Relaxed structures from a DFT study of the reaction Ti* + TaF5(g) → [1 Ta in Ti's place, with 1 F adsorbed]* + TiF4(g) at a top Ti atom (originally bonded to 5 O) on bare rutile TiO2(110)

They can include metastable forms and reference structures, such as a clean host or a free molecule. Learned potentials proposed many of the starting structures, and made any amorphous part.

A slab (FH12O78TaTi35), relaxed in r2SCAN+rVV10 with the first 54 atoms held:
127
Lattice="10.9719 0 0 3.3121 10.4601 0 0 0 30" pbc="T T F"
H 0.693 0.504 6
H 3.074 2.247 6
H 5.455 3.991 6
H 7.835 5.734 6
H 10.216 7.477 6
H 12.597 9.221 6
H 6.201 1.511 6.433
O 2.484 1.582 6.391
O 4.865 3.325 6.391
H 8.581 3.255 6.433
H 10.962 4.998 6.433
O 7.245 5.068 6.391
H 2.371 6.741 6.433
O 9.626 6.812 6.391
H 4.751 8.485 6.433
O 12.007 8.555 6.391
H 7.132 10.228 6.433
O 3.415 10.299 6.391
O 6.676 0.872 7.001
O 9.057 2.615 7.001
O 11.438 4.358 7.001
O 2.846 6.102 7.001
O 5.227 7.845 7.001
O 7.608 9.588 7.001
Ti 0 0 8.27
Ti 5.486 0 8.27
O 9.032 0.152 8.27
O 4.321 1.591 8.27
Ti 2.381 1.743 8.27
Ti 7.867 1.743 8.27
O 11.413 1.895 8.27
O 6.701 3.335 8.27
Ti 4.761 3.487 8.27
Ti 10.247 3.487 8.27
O 2.821 3.639 8.27
O 9.082 5.078 8.27
Ti 1.656 5.23 8.27
Ti 7.142 5.23 8.27
O 5.202 5.382 8.27
O 11.463 6.821 8.27
Ti 4.037 6.973 8.27
Ti 9.523 6.973 8.27
O 7.583 7.125 8.27
O 2.871 8.565 8.27
Ti 6.417 8.717 8.27
Ti 11.903 8.717 8.27
O 9.963 8.869 8.27
O 5.252 10.308 8.27
O 6.676 0.872 9.538
O 9.057 2.615 9.538
O 11.438 4.358 9.538
O 2.846 6.102 9.538
O 5.227 7.845 9.538
O 7.608 9.588 9.538
O 0.045 0.001 10.306
O 2.404 1.728 10.33
O 4.762 3.456 10.307
O 7.167 5.22 10.293
O 9.544 6.961 10.303
O 11.921 8.702 10.293
Ti 5.995 4.269 11.412
Ti 13.184 9.534 11.411
O 8.645 0.695 11.538
Ti 1.298 0.829 11.547
Ti 3.598 2.513 11.546
O 4.811 5.922 11.538
Ti 8.396 6.024 11.458
O 7.195 7.665 11.543
Ti 10.786 7.774 11.459
O 9.577 9.408 11.543
O 4.749 1.025 11.578
O 11.02 2.439 11.561
O 7.121 2.769 11.553
O 2.432 4.185 11.561
O 9.5 4.516 11.556
O 11.882 6.26 11.556
O 3.294 8.001 11.553
O 5.672 9.736 11.578
Ti 6.73 0.809 11.676
Ti 9.106 2.553 11.675
Ti 11.492 4.296 11.68
Ti 2.902 6.045 11.675
Ti 5.282 7.784 11.676
Ti 7.663 9.525 11.679
O 4.798 3.504 12.831
O 7.159 5.226 12.835
O 9.538 6.967 12.843
O 11.916 8.709 12.835
O 14.27 10.441 12.831
O 2.402 1.728 12.901
O 6.721 0.834 13.523
O 9.068 2.6 13.522
O 11.45 4.352 13.521
O 2.868 6.095 13.522
O 5.26 7.799 13.523
O 7.647 9.546 13.521
Ti 4.822 3.511 14.607
Ti 7.17 5.222 14.615
Ti 9.543 6.958 14.629
Ti 11.915 8.697 14.615
Ti 14.255 10.419 14.607
O 4.377 1.633 14.892
O 11.41 1.826 14.912
O 6.706 3.369 14.941
O 2.901 3.629 14.912
O 2.849 8.579 14.941
O 5.208 10.276 14.891
O 9.067 0.086 14.959
Ta 2.409 1.718 15.005
Ti 7.886 1.731 15.006
Ti 10.243 3.494 14.999
O 9.076 5.109 14.958
Ti 1.664 5.246 14.999
O 5.267 5.338 14.959
O 11.447 6.845 14.958
Ti 4.056 6.961 15.006
O 7.643 7.069 14.976
Ti 6.453 8.667 14.999
O 10.011 8.804 14.976
Ti 8.848 10.421 14.999
O 6.695 0.86 16.069
O 9.076 2.603 16.068
O 11.479 4.316 16.054
O 2.865 6.089 16.068
O 5.245 7.833 16.069
O 7.6 9.613 16.052
F 2.419 1.704 16.868

A slab (FH12O78TaTi35), relaxed in r2SCAN+rVV10 with the first 54 atoms held:
127
Lattice="10.9719 0 0 3.3121 10.4601 0 0 0 30" pbc="T T F"
H 0.693 0.504 6
H 3.074 2.247 6
H 5.455 3.991 6
H 7.835 5.734 6
H 10.216 7.477 6
H 12.597 9.221 6
H 6.201 1.511 6.433
O 2.484 1.582 6.391
O 4.865 3.325 6.391
H 8.581 3.255 6.433
H 10.962 4.998 6.433
O 7.245 5.068 6.391
H 2.371 6.741 6.433
O 9.626 6.812 6.391
H 4.751 8.485 6.433
O 12.007 8.555 6.391
H 7.132 10.228 6.433
O 3.415 10.299 6.391
O 6.676 0.872 7.001
O 9.057 2.615 7.001
O 11.438 4.358 7.001
O 2.846 6.102 7.001
O 5.227 7.845 7.001
O 7.608 9.588 7.001
Ti 0 0 8.27
Ti 5.486 0 8.27
O 9.032 0.152 8.27
O 4.321 1.591 8.27
Ti 2.381 1.743 8.27
Ti 7.867 1.743 8.27
O 11.413 1.895 8.27
O 6.701 3.335 8.27
Ti 4.761 3.487 8.27
Ti 10.247 3.487 8.27
O 2.821 3.639 8.27
O 9.082 5.078 8.27
Ti 1.656 5.23 8.27
Ti 7.142 5.23 8.27
O 5.202 5.382 8.27
O 11.463 6.821 8.27
Ti 4.037 6.973 8.27
Ti 9.523 6.973 8.27
O 7.583 7.125 8.27
O 2.871 8.565 8.27
Ti 6.417 8.717 8.27
Ti 11.903 8.717 8.27
O 9.963 8.869 8.27
O 5.252 10.308 8.27
O 6.676 0.872 9.538
O 9.057 2.615 9.538
O 11.438 4.358 9.538
O 2.846 6.102 9.538
O 5.227 7.845 9.538
O 7.608 9.588 9.538
O 2.407 1.725 10.342
O 4.778 3.437 10.3
O 7.181 5.205 10.29
O 9.558 6.942 10.303
O 11.931 8.683 10.29
O 3.371 10.44 10.3
Ti 5.999 4.252 11.409
Ti 13.197 9.527 11.408
O 8.639 0.69 11.503
O 11.033 2.438 11.548
O 2.429 4.173 11.549
O 4.818 5.928 11.504
Ti 8.402 6.011 11.466
O 7.193 7.647 11.503
Ti 10.792 7.768 11.466
O 9.595 9.405 11.503
Ti 1.313 0.817 11.574
Ti 6.741 0.796 11.627
O 4.77 1.022 11.574
Ti 3.604 2.494 11.573
O 7.13 2.761 11.577
O 9.507 4.497 11.575
O 11.898 6.247 11.576
Ti 5.293 7.766 11.627
O 3.298 7.989 11.578
Ti 7.672 9.509 11.647
O 5.67 9.715 11.574
Ti 9.124 2.541 11.676
Ti 11.503 4.288 11.677
Ti 2.908 6.031 11.675
O 10.897 0.038 12.803
O 4.76 3.58 12.803
O 7.163 5.238 12.835
O 9.538 6.965 12.844
O 11.902 8.709 12.835
O 2.455 1.656 12.923
O 6.736 0.798 13.519
O 9.116 2.535 13.532
O 11.48 4.313 13.539
O 2.916 6.03 13.533
O 5.29 7.775 13.52
O 7.696 9.479 13.456
Ti 10.857 0.087 14.591
Ti 4.726 3.631 14.591
Ti 7.195 5.209 14.623
Ti 9.572 6.919 14.639
Ti 11.92 8.669 14.623
O 4.547 1.728 14.733
O 5.066 10.143 14.733
O 6.714 3.39 14.921
O 9.095 5.085 14.947
O 11.464 6.819 14.948
O 2.827 8.579 14.921
Ti 6.398 8.612 14.904
Ti 8.916 10.456 14.905
O 9.009 0.065 14.982
O 0.566 1.791 14.98
Ti 7.868 1.786 15.009
Ti 10.332 3.418 15.005
O 2.895 3.496 14.979
Ti 1.709 5.138 15.005
O 5.304 5.386 14.984
Ti 4.009 6.994 15.009
O 7.666 7.102 15.029
O 9.972 8.791 15.029
Ta 2.669 1.362 15.075
O 7.235 10.111 15.793
O 6.675 0.861 16.057
O 9.102 2.58 16.067
O 11.482 4.311 16.081
O 2.878 6.056 16.068
O 5.249 7.852 16.057
F 2.464 1.643 16.893

A slab (FH12O78TaTi35), relaxed in r2SCAN+rVV10 with the first 54 atoms held:
127
Lattice="10.9719 0 0 3.3121 10.4601 0 0 0 30" pbc="T T F"
H 0.693 0.504 6
H 3.074 2.247 6
H 5.455 3.991 6
H 7.835 5.734 6
H 10.216 7.477 6
H 12.597 9.221 6
H 6.201 1.511 6.433
O 2.484 1.582 6.391
O 4.865 3.325 6.391
H 8.581 3.255 6.433
H 10.962 4.998 6.433
O 7.245 5.068 6.391
H 2.371 6.741 6.433
O 9.626 6.812 6.391
H 4.751 8.485 6.433
O 12.007 8.555 6.391
H 7.132 10.228 6.433
O 3.415 10.299 6.391
O 6.676 0.872 7.001
O 9.057 2.615 7.001
O 11.438 4.358 7.001
O 2.846 6.102 7.001
O 5.227 7.845 7.001
O 7.608 9.588 7.001
Ti 0 0 8.27
Ti 5.486 0 8.27
O 9.032 0.152 8.27
O 4.321 1.591 8.27
Ti 2.381 1.743 8.27
Ti 7.867 1.743 8.27
O 11.413 1.895 8.27
O 6.701 3.335 8.27
Ti 4.761 3.487 8.27
Ti 10.247 3.487 8.27
O 2.821 3.639 8.27
O 9.082 5.078 8.27
Ti 1.656 5.23 8.27
Ti 7.142 5.23 8.27
O 5.202 5.382 8.27
O 11.463 6.821 8.27
Ti 4.037 6.973 8.27
Ti 9.523 6.973 8.27
O 7.583 7.125 8.27
O 2.871 8.565 8.27
Ti 6.417 8.717 8.27
Ti 11.903 8.717 8.27
O 9.963 8.869 8.27
O 5.252 10.308 8.27
O 6.676 0.872 9.538
O 9.057 2.615 9.538
O 11.438 4.358 9.538
O 2.846 6.102 9.538
O 5.227 7.845 9.538
O 7.608 9.588 9.538
O 2.387 1.718 10.296
O 4.798 3.485 10.293
O 7.165 5.218 10.311
O 9.542 6.96 10.293
O 11.946 8.717 10.305
O 3.319 10.429 10.314
Ti 3.613 2.543 11.371
Ti 10.81 7.813 11.397
Ti 1.168 0.753 11.518
O 11.024 2.444 11.55
O 2.434 4.174 11.54
Ti 6.023 4.297 11.474
Ti 8.41 6.046 11.461
O 9.573 9.414 11.545
O 8.632 0.698 11.566
O 4.736 1.031 11.554
O 7.12 2.777 11.568
O 9.502 4.518 11.565
O 4.817 5.92 11.555
O 11.886 6.255 11.56
O 7.197 7.666 11.553
O 3.291 7.985 11.585
Ti 13.207 9.563 11.608
O 5.684 9.743 11.568
Ti 6.719 0.814 11.679
Ti 9.109 2.558 11.683
Ti 11.492 4.311 11.678
Ti 2.897 6.052 11.679
Ti 5.279 7.79 11.682
Ti 7.648 9.538 11.679
O 2.407 1.755 12.815
O 9.536 6.969 12.84
O 11.89 8.698 12.836
O 4.77 3.476 12.851
O 7.16 5.228 12.851
O 3.345 10.454 12.858
O 6.682 0.854 13.53
O 9.076 2.607 13.529
O 11.474 4.329 13.531
O 2.874 6.052 13.532
O 5.266 7.81 13.53
O 7.637 9.571 13.532
Ta 2.384 1.726 14.636
Ti 4.821 3.501 14.625
Ti 7.173 5.225 14.635
Ti 9.543 6.961 14.614
Ti 11.906 8.695 14.616
O 9.044 0.079 14.93
O 11.444 6.842 14.948
O 2.831 8.55 14.909
O 4.322 1.619 14.997
Ti 7.879 1.731 15.002
O 11.465 1.872 14.973
O 6.697 3.364 14.956
Ti 10.243 3.497 15.011
O 2.882 3.594 15.018
O 9.069 5.105 14.958
Ti 12.631 5.244 15.017
O 5.26 5.327 14.974
Ti 4.06 6.947 15.002
O 7.634 7.063 14.977
Ti 6.456 8.67 15.011
O 10.007 8.804 14.968
O 5.284 10.328 14.952
Ti 8.838 10.421 15.017
Ti 14.24 10.386 15.127
O 6.704 0.855 16.075
O 9.074 2.592 16.069
O 11.448 4.352 16.074
O 2.862 6.101 16.076
O 5.232 7.838 16.068
O 7.63 9.567 16.075
F 3.33 10.412 16.878

A slab (FH12O78TaTi35), relaxed in r2SCAN+rVV10 with the first 54 atoms held:
127
Lattice="10.9719 0 0 3.3121 10.4601 0 0 0 30" pbc="T T F"
H 0.693 0.504 6
H 3.074 2.247 6
H 5.455 3.991 6
H 7.835 5.734 6
H 10.216 7.477 6
H 12.597 9.221 6
H 6.201 1.511 6.433
O 2.484 1.582 6.391
O 4.865 3.325 6.391
H 8.581 3.255 6.433
H 10.962 4.998 6.433
O 7.245 5.068 6.391
H 2.371 6.741 6.433
O 9.626 6.812 6.391
H 4.751 8.485 6.433
O 12.007 8.555 6.391
H 7.132 10.228 6.433
O 3.415 10.299 6.391
O 6.676 0.872 7.001
O 9.057 2.615 7.001
O 11.438 4.358 7.001
O 2.846 6.102 7.001
O 5.227 7.845 7.001
O 7.608 9.588 7.001
Ti 0 0 8.27
Ti 5.486 0 8.27
O 9.032 0.152 8.27
O 4.321 1.591 8.27
Ti 2.381 1.743 8.27
Ti 7.867 1.743 8.27
O 11.413 1.895 8.27
O 6.701 3.335 8.27
Ti 4.761 3.487 8.27
Ti 10.247 3.487 8.27
O 2.821 3.639 8.27
O 9.082 5.078 8.27
Ti 1.656 5.23 8.27
Ti 7.142 5.23 8.27
O 5.202 5.382 8.27
O 11.463 6.821 8.27
Ti 4.037 6.973 8.27
Ti 9.523 6.973 8.27
O 7.583 7.125 8.27
O 2.871 8.565 8.27
Ti 6.417 8.717 8.27
Ti 11.903 8.717 8.27
O 9.963 8.869 8.27
O 5.252 10.308 8.27
O 6.676 0.872 9.538
O 9.057 2.615 9.538
O 11.438 4.358 9.538
O 2.846 6.102 9.538
O 5.227 7.845 9.538
O 7.608 9.588 9.538
O 2.401 1.732 10.292
O 4.796 3.486 10.303
O 7.161 5.218 10.3
O 9.562 6.977 10.3
O 11.923 8.706 10.324
O 3.3 10.426 10.297
Ti 1.153 0.818 11.376
Ti 3.608 2.611 11.414
Ti 8.4 6.118 11.405
O 11.023 2.431 11.541
O 2.438 4.17 11.546
Ti 6.002 4.364 11.481
O 7.196 7.673 11.548
O 8.637 0.707 11.569
O 4.73 1.041 11.559
O 7.117 2.781 11.57
O 9.507 4.518 11.56
O 4.819 5.919 11.558
O 11.884 6.244 11.579
Ti 10.79 7.88 11.572
O 3.3 7.996 11.582
O 9.56 9.418 11.566
Ti 13.046 9.513 11.595
O 5.664 9.748 11.555
Ti 6.693 0.862 11.684
Ti 9.081 2.594 11.679
Ti 11.452 4.349 11.679
Ti 2.866 6.081 11.684
Ti 5.246 7.835 11.68
Ti 7.621 9.575 11.68
O 0.036 0.012 12.842
O 2.392 1.738 12.83
O 7.162 5.23 12.847
O 9.518 6.956 12.833
O 4.768 3.475 12.86
O 11.913 8.705 12.864
O 6.67 0.878 13.531
O 9.083 2.614 13.532
O 11.472 4.311 13.534
O 2.877 6.058 13.531
O 5.261 7.832 13.532
O 7.601 9.599 13.533
Ta 2.389 1.731 14.648
Ti 4.827 3.51 14.641
Ti 7.175 5.233 14.625
Ti 9.544 6.968 14.612
Ti 14.24 10.405 14.621
O 9.09 0.125 14.917
O 11.423 6.819 14.915
O 2.889 8.598 14.908
O 9.974 8.802 14.923
O 4.315 1.622 15.016
Ti 7.882 1.73 15.003
O 11.45 1.846 15.015
O 6.69 3.366 14.96
Ti 10.233 3.499 15.018
O 2.873 3.594 15.025
O 9.064 5.107 14.958
Ti 12.623 5.242 15.01
O 5.251 5.329 14.969
Ti 4.051 6.959 15.003
O 7.628 7.069 14.966
Ti 6.446 8.671 15.019
O 5.241 10.329 15.006
Ti 8.83 10.422 15.01
Ti 11.902 8.689 15.123
O 6.713 0.835 16.069
O 9.057 2.609 16.077
O 11.449 4.353 16.075
O 2.842 6.122 16.068
O 5.241 7.82 16.077
O 7.626 9.572 16.075
F 11.925 8.699 16.874
